Computed values

- Pt10AuAlP2 (Pmmm), biaxially strained by +0.75% in the (001) plane: GGA-PBE maximum first-shell bond length around gold 2.900 Å, strain component in the direction normal to (001) -1.034 %
- TiF2Cl2 (Cmmm): PBE0 theoretical minimum direct band gap 3.388 eV
- MgGe2SnTe5 (P3m1): rev-vdW-DF2 cell volume per atom 28.5 Å³ per atom
- Mn5CuSb2 (I4/mcm): GGA-PBE E_form 0.19 eV per atom